Calculations on GeNS3 (R-3) with rev-vdW-DF2 yield a formation energy of 0.19 eV per atom.

Calculations on Au$_2$Cs$_3$Cl$_3$IBr (I-4m2) with SCAN+rVV10 (remark: doubtful: it includes the strain energy of another functional's geometry) yield a formation energy of -1.30 eV per atom.

Calculations on In$_2$PbSe$_2$Te$_2$ (I-4m2) with hybrid DFT (HSE06) (remark: doubtful: it includes the strain energy of another functional's geometry) yield a formation energy of -0.33 eV per atom.

With DFT-PBEsol, we obtain for RuIrCo4 (C2/m) a formation energy of 0.49 eV per atom.

Calculations on Sn$_2$LaNaO$_6$ (P4/mmm) with DFT (r2SCAN) yield a formation energy of -2.36 eV per atom.

Calculations on PbWS$_2$Se$_2$ (P3m1) with r²SCAN+rVV10 yield a formation energy of -0.16 eV per atom.

With DFT-PBEsol, we obtain for AlIn$_2$La$_6$Ge (F222) a formation energy of -0.47 eV per atom.

With DFT-PBEsol, we obtain for RbIBr$_6$ (P-1) a formation energy of -0.72 eV per atom.

With AM05, we obtain for GaPdHf (P-62m) a formation energy of -0.75 eV per atom.

Calculations on AuCaBa$_2$ (Pmmn) with LAK (remark: doubtful: it includes the strain energy of another functional's geometry) yield a formation energy of -0.40 eV per atom.

Calculations on In2Ga3NSb4 (R3m) with SOGGA yield a formation energy of 0.19 eV per atom.

Calculations on Zr2NbSe2Te4 (P3m1) with HSE06+D3(BJ) (remark: doubtful: it includes the strain energy of another functional's geometry) yield a formation energy of -0.99 eV per atom.